DFT results

With PET-OMat-S (machine-learned potential), we obtain for NiAs-type platinum monobismuthide a ΔE_f of -0.26 eV/atom.
With PBEsol, we obtain for La2Cu6Al (space group P-3m1) a ΔE_f of -0.15 eV/atom.
Calculations on niobium monosulfide (space group #187) with PBEsol yield a ΔE_f of -1.10 eV/atom.
Calculations on Sc4ZrCd5 (space group #123) with HSE06 yield a ΔE_f of -0.28 eV/atom.
With PBEsol, we obtain for an atomically thin sheet of americium oxychloride a ΔE_f of -2.71 eV/atom.
Calculations on Sr2AlGaSn2H2 (space group P3m1) with r2SCAN yield a ΔE_f of -0.55 eV/atom.
Calculations on HfZrPtS6 (space group #8) with LDA (remark: doubtful: it includes the strain energy of another functional's geometry) yield a ΔE_f of -1.25 eV/atom.
Calculations on CoNiAl6 (space group #187) with MACE-MPA-0 (machine-learned potential) yield a ΔE_f of -0.36 eV/atom.